{"formula": "AgBi2Pt(10-10)", "sg": "P-3m1", "case": "7.7 Å film", "xc": "HSE06", "remark": "doubtful", "work function [eV]": 4.24}
{"formula": "InIrMgZr(110)", "sg": "F-43m", "case": "9.3 Å film", "xc": "PBEsol", "theoretical band gap [eV]": 0.00}
{"formula": "NbO8Ti3", "sg": "Pmm2", "case": "neutral Nb on the Ti site (site 1 of 3), 24-atom cell", "xc": "r2SCAN", "average displacement of first-nearest-neighbor atoms away from the defect site [Å]": 0.021, "displacement d_max of the most displaced host atom [Å]": 0.080}
{"formula": "Cu4FeS4", "sg": "I-42m", "xc": "MACE-MPA-0 (machine-learned potential)", "elastic stiffness constant C44 [GPa]": 44.19, "isotropic Poisson ratio (VRH)": 0.265, "v_L (polycrystal) [km s⁻¹]": 4.844, "transverse acoustic velocity v_T in polycrystalline form [km s⁻¹]": 2.740, "Debye temperature (elastic) [K]": 354.7}
{"formula": "Ta2Cr2O11", "sg": "R-3m", "case": "sheet, 1 layer", "xc": "rVV10", "E_vac − E_CBM [eV]": 6.59}
{"formula": "Rb3K2CuSb2", "sg": "R-3m", "case": "Ra substituting for Rb (next to 3 Cu, 4 K, 4 Rb and 3 Sb), 1 in 12", "xc": "r2SCAN", "remark": "doubtful", "substitution energy E_sub [eV]": 0.60}
{"formula": "Hf2N2Se", "sg": "P63/mmc", "xc": "HISS", "theoretical lowest direct bandgap [eV]": 3.289}
{"formula": "Ag2AlCuSc4", "sg": "R-3m", "xc": "r2SCAN-L", "electronic density of states near the Fermi level (within about 0.4 eV) [states/eV per atom]": 0.854}
{"formula": "SrN", "sg": "C2/m", "case": "C substituting for N (6-fold site), 1 in 16", "xc": "HSE06", "electronic density of states near the Fermi level (within about 0.4 eV) [states/eV per atom]": 0.420}
{"formula": "BiIrSb", "sg": "P21/c", "xc": "HISS+SOC", "theoretical band gap [eV]": 0.48}
{"formula": "CaPtSb", "sg": "Pnma", "case": "Bi substituting for Sb, 1 in 8", "xc": "HSEsol", "electronic density of states near the Fermi level (within about 0.4 eV) [states/eV per atom]": 0.312}
{"formula": "L1₂-ordered AgPt3", "case": "Re substituting for Ag, 1 in 8", "xc": "PBEsol", "electronic density of states near the Fermi level (within about 0.4 eV) [states/eV per atom]": 0.914}